Computed values

compound & symmetry & system & theory & remark & change in cell volume [%] \\
\hline
Ta6NbC7 & R-3m & at 6 GPa & DFT-PBEsol & - & -1.682 \\
tetragonal Rb2FBr & P4/mbm & at a pressure of 4 GPa & DFT-PBE & - & -17.60 \\
LiNbO2 & P3m1 & at 4 GPa & PBE+D3(BJ) & - & -2.978 \\
hexagonal diiron silicide (Fe2Si) & P63/mmc & at a pressure of 3 GPa & DFT-PBEsol & - & -1.338 \\
hexagonal TaVN2 & P-6m2 & at a pressure of 12 GPa & DFT-r2SCAN & - & -3.206 \\
trigonal Ga3PSb2 & P3m1 & at a pressure of 3 GPa & DFT-PBE & - & -5.070 \\
KCo2In9 & P6/mmm & at 1 GPa & DFT-PBE & - & -1.962 \\
alpha-ditantalum carbide & - & at a pressure of 20 GPa & DFT-PBE & - & -6.481 \\
hexagonal Ag3Sn & P-6m2 & at a pressure of 7.5 GPa & DFT (LDA) & - & -5.906 \\
InGaS2 & P-6m2 & at 0.5 GPa & PBE+D3(BJ) & - & -1.611 \\
Li2AsCl & P-6m2 & at 2 GPa & DFT-PBEsol & - & -5.736 \\
MnGeO3 & R3c & at 10 GPa & DFT-r2SCAN & not the ground state & -4.399 \\
hexagonal Nb4VSe8 & P63/mmc & at a pressure of 2 GPa & DFT-r2SCAN & - & -2.560 \\
Mo2Re2SSe7 & P3m1 & at 6 GPa & r²SCAN+D3(BJ) & - & -8.983 \\
tetragonal MoWO5 & I4mm & at a pressure of 15 GPa & DFT-PBE & - & -12.69 \\
tetragonal YScAlN3 & I4mm & at a pressure of 3 GPa & DFT-PBE & - & -1.731 \\
hexagonal Sn3Si3P8 & P-6 & at a pressure of 0.5 GPa & DFT-PBEsol & - & -0.902 \\
trigonal Ti2MoN3 & P-3m1 & at a pressure of 5 GPa & DFT-PBEsol & - & -1.489 \\
RuNiAl3 & I4mm & at 7.5 GPa & DFT-PBE & - & -4.191 \\
trigonal MgZnO2 & P3m1 & at a pressure of 5 GPa & DFT-PBE & - & -3.710 \\
Si3C2Sn & I-4m2 & at 5 GPa & DFT-PBE & - & -4.721 \\
rhombohedral Mg2TiSiO6 & R3 & at a pressure of 3 GPa & DFT-PBE & - & -1.664 \\
rhombohedral GeSi3 & R3m & at a pressure of 1.5 GPa & DFT-PBE & - & -1.750 \\
tetragonal TiAgAl2 & P4/mmm & at a pressure of 6 GPa & DFT-PBE & - & -4.834 \\